compound & symmetry & case & functional & result & experiment \\
\hline
W2Ru7Co & P3m1 & - & DFT (r2SCAN) & average volume per atom 14 Å^3/atom & - \\
C4H8N10O8 & P-1 & at 3 GPa & DFT (LDA) & hole conductivity effective mass (directional harmonic mean) 2.591 m_0 & - \\
Mo2HfSe8 & No. 164 & - & HSE06+D3(BJ) & calculated electronic band gap 0.6 eV & - \\
Zr2Si & I4/mcm & - & DFT (r2SCAN) & calculated electronic band gap 0.0 eV & band gap = 0 eV (tetragonal, metallic, no gap) \\